Calculated properties

gas-phase reaction AsMe → As + Me; PBE0-D3(BJ); reaction enthalpy for bond cleavage at 298 K: 239.3 kJ/mol; ΔS_rxn at 298 K and 1 bar: 113 J/(mol K)
the gas-phase reaction AlCl2(NHMe) → AlCl2 + NHMe; PBE0-D3(BJ) (remark: not checked against measurements); reaction enthalpy for bond cleavage at 298 K: 394.2 kJ/mol; ΔS_rxn at 298 K and 1 bar: 174 J/(mol K)
gas-phase reaction Mo(NtBu)2(NEt2)2 → Mo(NtBu)2(NEt2) + NEt2; r2SCAN-D4//PBE0-D3(BJ) (remark: not checked against measurements); reaction enthalpy for bond cleavage at 298 K: 298.2 kJ/mol
gas-phase reaction In(NEtMe)3 → In(NEtMe)2 + NEtMe; ωB97M(2)//PBE0-D3(BJ) (remark: not checked against measurements); reaction enthalpy for bond cleavage at 298 K: 238.7 kJ/mol
the gas-phase reaction MoCl(OH)4 → MoCl(OH)3 + OH; CCSD(T)//PBE0-D3(BJ) (remark: not checked against measurements); reaction enthalpy for bond cleavage at 298 K: 310.1 kJ/mol
gas-phase reaction Be(NMe2)2 → Be(NMe2) + NMe2; r2SCAN-D4//PBE0-D3(BJ) (remark: not checked against measurements); reaction enthalpy for bond cleavage at 298 K: 390.6 kJ/mol
gas-phase reaction InMe2(Me-amd) → InMe2 + Me-amd, Me-amd: N,N'-dimethylacetamidinato; CCSD(T)//PBE0-D3(BJ) (remark: not checked against measurements; the program warned about an electronic state); reaction enthalpy for bond cleavage at 298 K: 377.1 kJ/mol
gas-phase reaction WOF4(SMe2) → WOF4 + Me2S; ωB97M-V//PBE0-D3(BJ) (remark: this method missed its lab check); reaction enthalpy for bond cleavage at 298 K: 77.5 kJ/mol; G(products) − G(reactants) at 298 K and 1 bar: 31 kJ/mol; G(products) − G(reactants) at 500 K and 1 bar: -1 kJ/mol; G(products) − G(reactants) at 700 K and 1 bar: -32 kJ/mol
the gas-phase reaction AlH2(NCO) → AlH2 + NCO; r2SCAN-D4//PBE0-D3(BJ) (remark: not checked against measurements); reaction enthalpy for bond cleavage at 298 K: 501.9 kJ/mol
gas-phase reaction GaH2(OH) → GaH2 + OH; PBE0-D3(BJ) (remark: not checked against measurements); reaction enthalpy for bond cleavage at 298 K: 436.6 kJ/mol; ΔS_rxn at 298 K and 1 bar: 146 J/(mol K)
the gas-phase reaction ZnMePh → ZnMe + Ph; ωB97M(2)//PBE0-D3(BJ) (remark: not checked against measurements); reaction enthalpy for bond cleavage at 298 K: 355.7 kJ/mol
gas-phase reaction SeCl(OMe) → SeCl + OMe; PBE0-D3(BJ) (remark: not checked against measurements); reaction enthalpy for bond cleavage at 298 K: 215.5 kJ/mol; ΔS_rxn at 298 K and 1 bar: 146 J/(mol K)
gas-phase reaction ZnHF → ZnF + H; PBE0-D3(BJ); reaction enthalpy for bond cleavage at 298 K: 325.8 kJ/mol; ΔS_rxn at 298 K and 1 bar: 115 J/(mol K)
gas-phase reaction InMe2(nBu) → InMe2 + nBu; CCSD(T)//PBE0-D3(BJ) (remark: not checked against measurements); reaction enthalpy for bond cleavage at 298 K: 253.3 kJ/mol
the gas-phase reaction Cu(nacnac)(C2H4) → Cu(nacnac) + C2H4, nacnac: N,N'-dimethyl-2,4-pentanediiminato; r2SCAN-D4//PBE0-D3(BJ) (remark: this method missed its lab check); reaction enthalpy for bond cleavage at 298 K: 165.0 kJ/mol
gas-phase reaction La(dmamp)3 → La(dmamp)2 + dmamp, dmamp: 1-dimethylamino-2-methyl-2-propoxo; ωB97M(2)//PBE0-D3(BJ) (remark: not checked against measurements; the functionals disagree widely); reaction enthalpy for bond cleavage at 298 K: 514.9 kJ/mol